First-principles data

We ran DFT-PBEsol on Ag₈Si (I4/mmm) and found that its average volume per atom is 16 Å³/atom. We ran DFT (r2SCAN) on Ni₄Cu₃In₃ (P2/m) and found that its average volume per atom is 15 Å³/atom.